Computed values

At the hybrid DFT (HSE06) level, LiMnAlO4 (space group Imma) shows a largest absolute integrated magnetization in any Mn atomic sphere of 2.68 μ_B. According to DFT (r2SCAN), RbKOsF6 (space group P312) has an electron DOS effective mass of 22 m0, an effective DOS N_c (T = 300 K) of 2.7e+21 cm^-3, a CB1–CB2 separation within the CBM spin channel of 0.00 eV, a separation between the spin-up and spin-down conduction band minima of 2.26 eV, a m*_DOS,h of 16 m0 and a 300 K effective density of valence-band states N_V of 1.6e+21 cm^-3.